Computed values

[PBE+D3(BJ)] TaHf3S3Se5 (space group No. 6), two-dimensional (2D) nanosheet, 2 layers: electronic density of states near the Fermi level (within about 0.2 eV) = 0.285 states/eV per atom
[DFT (PBE)] hafnium carbide, (001)-oriented film, about 12 Å thick, with Nb for the outermost Hf: electronic density of states near the Fermi level (within about 0.2 eV) = 0.170 states/eV per atom
[r2SCAN meta-GGA] (100) Ti4ZrN5 surface (space group No. 12), 17.5 Å film: electronic density of states near the Fermi level (within about 0.2 eV) = 0.368 states/eV per atom
[DFT (PBEsol)] (110) Zn3CuNi2 surface (space group No. 123), 5.7 Å film (remark: doubtful): electronic density of states near the Fermi level (within about 0.2 eV) = 0.434 states/eV per atom
[DFT (PBE)] (100) Cu2Co surface (space group No. 12), 6.1 Å film: electronic density of states near the Fermi level (within about 0.2 eV) = 1.080 states/eV per atom, spin polarisation of the electronic states near the Fermi level = -67.55 %, largest single-site spin moment (m_max) = 1.542 Bohr magnetons
[DFT (PBE)] (001) lithium surface (space group No. 225), 8.6 Å film: electronic density of states near the Fermi level (within about 0.2 eV) = 0.526 states/eV per atom
[DFT-LDA] palladosilicide (palladium silicide), (10-10) face, 16.7 Å film: electronic density of states near the Fermi level (within about 0.2 eV) = 0.219 states/eV per atom
[PBE+D3(BJ)] (001) barium monosilicide surface (space group No. 63), 10.2 Å film: electronic density of states near the Fermi level (within about 0.2 eV) = 0.762 states/eV per atom
[vdW-DF2] (100) PbMg surface (space group No. 12), 16.4 Å film (remark: doubtful): electronic density of states near the Fermi level (within about 0.2 eV) = 0.404 states/eV per atom
[DFT (PBEsol)] Co3Al4 (space group C2/m), (001) surface, 13.5 Å film: electronic density of states near the Fermi level (within about 0.2 eV) = 0.985 states/eV per atom
[DFT (PBE)] Mo6C5 (space group C2/m), (110) surface, 13.3 Å film: electronic density of states near the Fermi level (within about 0.2 eV) = 0.588 states/eV per atom
[DFT (PBEsol)] (100) BiSn surface (space group No. 119), 18.6 Å film (remark: doubtful): electronic density of states near the Fermi level (within about 0.2 eV) = 0.492 states/eV per atom
[r2SCAN meta-GGA] (101) diiron boride surface (space group No. 140), 8.0 Å film: electronic density of states near the Fermi level (within about 0.2 eV) = 0.431 states/eV per atom, spin polarisation of the electronic states near the Fermi level = -31.82 %, largest single-site spin moment (m_max) = 2.684 Bohr magnetons
[r2SCAN meta-GGA] (11-20) Al3Ir surface (space group No. 166), 7.2 Å film: electronic density of states near the Fermi level (within about 0.2 eV) = 0.480 states/eV per atom
[PBE+D3(BJ)] HfSTe (space group No. 156), two-dimensional (2D) nanosheet, 1 layer: electronic density of states near the Fermi level (within about 0.2 eV) = 0.222 states/eV per atom
[DFT-LDA] FePd (space group R-3m), (11-20) surface, 6.7 Å film: electronic density of states near the Fermi level (within about 0.2 eV) = 1.017 states/eV per atom, spin polarisation of the electronic states near the Fermi level = -55.98 %, largest single-site spin moment (m_max) = 3.145 Bohr magnetons
[DFT (PBEsol)] (010) VMnP2 surface (space group No. 31), 10.6 Å film (remark: doubtful): electronic density of states near the Fermi level (within about 0.2 eV) = 0.838 states/eV per atom
[DFT (PBE)] (010) PdWSi surface (space group No. 62), 3.6 Å film: electronic density of states near the Fermi level (within about 0.2 eV) = 0.526 states/eV per atom
[DFT (PBE)] (100) BiAu3 surface (space group No. 59), 9.3 Å film: electronic density of states near the Fermi level (within about 0.2 eV) = 0.377 states/eV per atom
[DFT-LDA] (110) MnCrTe2 surface (space group No. 123), 8.6 Å film: electronic density of states near the Fermi level (within about 0.2 eV) = 0.555 states/eV per atom, spin polarisation of the electronic states near the Fermi level = 16.87 %, largest single-site spin moment (m_max) = 4.455 Bohr magnetons
[DFT (PBE)] Pt2SrBaSb6 (space group No. 38) (remark: doubtful): electronic density of states near the Fermi level (within about 0.2 eV) = 0.546 states/eV per atom
[DFT (PBEsol)] ReW2 (space group No. 69): electronic density of states near the Fermi level (within about 0.2 eV) = 0.758 states/eV per atom, mean magnitude of the group velocity on the Fermi surface = 6.738 10⁵ m/s
[DFT (PBEsol)] (111) L12 Fe3Ge surface, 8.3 Å film: electronic density of states near the Fermi level (within about 0.2 eV) = 0.688 states/eV per atom, spin polarisation of the electronic states near the Fermi level = -48.94 %, largest single-site spin moment (m_max) = 2.262 Bohr magnetons
[WC] (100) Al4CuPt surface (space group No. 97), 9.1 Å film (remark: doubtful): electronic density of states near the Fermi level (within about 0.2 eV) = 0.352 states/eV per atom